DFT results

Compound & Symmetry & System & Functional & Remark & Result \\
\hline
Sb2SeTe2 & - & freestanding sheet, biaxial strain ε_∥ = +0.8% & r2SCAN meta-GGA & doubtful & electron affinity 4.15 eV \\
TiSnS3Se & P3m1, no. 156 & - & PBE+D3(BJ) & - & elastic constant C44 12.36 GPa; Poisson's ratio (Hill average) 0.232 \\